{"formula": "As1 Nb3 P2", "sg": "Cm", "case": "Cm ordering, 25% unlike pairs", "xc": "PBE+D2", "remark": "doubtful: it includes the strain energy of another functional's geometry", "ΔEf [eV per atom]": -1.0}
{"formula": "Bi₂ScAlO₆ (bismuth scandium aluminum oxide)", "sg": "P6̄m2", "xc": "AM05", "ΔEf [eV per atom]": -2.2}
{"formula": "Co3NiAl2", "sg": "Amm2", "xc": "PBEsol", "ΔEf [eV per atom]": -0.3}
{"formula": "NbCo₂ intermetallic", "sg": "Fd3̄m", "observed": "formation enthalpy -13.7 kcal/mol, or -0.198 eV/atom (298 K)", "xc": "LAK", "remark": "doubtful: it includes the strain energy of another functional's geometry", "ΔEf [eV per atom]": 0.3}
{"formula": "HgS (mercury sulfide)", "sg": "P6₃mc", "case": "initialized in form 2 of P63mc", "observed": "HgS (phase not stated): formation enthalpy -0.302 eV/atom (298 K)", "xc": "PBEsol", "ΔEf [eV per atom]": -0.2}
{"formula": "YNbO4", "sg": "P4/nbm", "xc": "PBEsol", "ΔEf [eV per atom]": -3.3}
{"formula": "PdNi₃Si₄ (palladium nickel silicide)", "sg": "Pm", "xc": "LDA", "remark": "doubtful: it includes the strain energy of another functional's geometry", "ΔEf [eV per atom]": -0.6}
{"formula": "L12 Cu3Pd", "sg": "Pm-3m", "xc": "SevenNet-l3i5 (machine-learned potential)", "ΔEf [eV per atom]": -0.1}
{"formula": "AgBiSe2", "sg": "P3m1", "observed": "AgBiSe2 (P-3m1): formation enthalpy -94.1 kJ/mol (298 K, EMF)", "xc": "vdW-DF-C09", "remark": "doubtful: it includes the strain energy of another functional's geometry", "ΔEf [eV per atom]": -0.1}
{"formula": "Ga2 S1 Se1", "sg": "P6̄m2", "xc": "r²SCAN+D3(BJ)", "remark": "doubtful: it includes the strain energy of another functional's geometry", "ΔEf [eV per atom]": -0.7}
{"formula": "MnFePtCo intermetallic", "sg": "Pmmm", "xc": "PBEsol", "remark": "doubtful: it includes the strain energy of another functional's geometry", "ΔEf [eV per atom]": 0.0}
{"formula": "Al1 As1 In1 Sb1", "sg": "R3m", "xc": "WC", "ΔEf [eV per atom]": -0.2}